With DFT-PBEsol, we obtain for SnSi6C (space group P-42m) (+1.2% biaxial strain in the (001) plane) an average volume per atom of 18.7 Å^3/atom.
With rev-vdW-DF2, we obtain for Sc5FeSe6 (space group P-31m) (remark: not the ground state; doubtful: it includes the strain energy of another functional's geometry) a formation energy of -1.42 eV per atom.